First-principles data

We ran r2SCAN+rVV10 on HfO₂ + 3.12 at.% Ba (cation basis), orthorhombic Pbca, antipolar, with 1.56% of O sites empty to balance the dopant charge (polar-phase (001) in-plane lattice, ε_∥ = -2%, this phase in its lowest-energy epitaxial orientation, single quasirandom Hf₃₁BaO₆₃ supercell) and found that its mean Bader charge of Ba is 1.53 e, its mean Bader charge of Hf is 2.72 e and its mean Bader charge of O is -1.36 e.